First-principles data

Calculations on Pt replacing Si in 3C-carborundum (space group #216) (3C, charge state +1, S = 1/2, approximately C1 symmetry) with PBEsol on HSE06 geometries yield a net spin on all the C atoms of 0.55 electrons, a net spin on all the Pt atoms of 0.22 electrons and a net spin on all the Si atoms of 0.24 electrons.

Calculations on Pd on C's site in C (space group Fd-3m) (charge 0, spin 1, about C3v symmetry) with DD-PBE0 on HSE06 geometries yield a net spin on all the C atoms of 1.50 electrons and a net spin on all the Pd atoms of 0.50 electrons.